{"formula": "CH3CHC(C)O* → CH2CHC(C)O* + H* on Ru(10-15)", "xc": "RPBE//rev-vdW-DF2", "remark": "not checked against measurements", "energy of reaction with all species adsorbed separately [eV]": -0.09}